{"compound": "YNi4Ga6", "space_group": "P-6m2", "system": "neutral Ni vacancy (8-fold site), 33-atom cell, from the pure elements", "method": "MACE-MPA-0 (machine-learned potential)", "defect formation energy [eV]": 1.2}
{"compound": "LiRb2As", "space_group": "Cmcm", "system": "(010) surface plane, 16.4 Å film", "method": "GGA-PBEsol", "mean NN distance [Å]": 2.930, "film thickness t from the outermost nuclear positions [Å]": 15.51, "minimum interatomic distance [Å]": 2.382}
{"compound": "ZrRb2Br5Cl", "space_group": "I4mm", "method": "B3PW91", "computed E_gap [eV]": 4.3}
{"compound": "Cu8Ir", "space_group": "I4/mmm", "system": "(100) surface plane, 7.6 Å film", "method": "HSE", "density of states N(E) averaged over approximately E_F ± 0.2 eV [states/eV per atom]": 0.204}